When In6PSb5 in C222 (at 0.5 GPa) is calculated with r2SCAN meta-GGA, the lowest q = 0 optical phonon frequency ν_opt (minus sign if imaginary) is 39.53 cm^-1. When tetragonal In3P2As in P-4m2 is calculated with r2SCAN meta-GGA, the lowest q = 0 optical phonon frequency ν_opt (minus sign if imaginary) is 43.57 cm^-1, the average lattice thermal conductivity at 300 K is 31.70 W m⁻¹ K⁻¹, the 300 K lattice thermal conductivity (LTC) transverse to the c axis is 34.17 W m⁻¹ K⁻¹, the lattice thermal conductivity κL along c at 300 K is 26.76 W m⁻¹ K⁻¹ and the isotopically pure lattice thermal conductivity κ_pure at 300 K, averaged over x, y and z is 31.80 W m⁻¹ K⁻¹. When trigonal VMn3Ga2C2 in P3m1 is calculated with GGA-PBEsol, the lowest q = 0 optical phonon frequency ν_opt (minus sign if imaginary) is 95.62 cm^-1. When Zr2Ti3WC6 in P4/mmm is calculated with PET-MAD-S 1.6 (machine-learned potential), the lowest q = 0 optical phonon frequency ν_opt (minus sign if imaginary) is 71.87 cm^-1.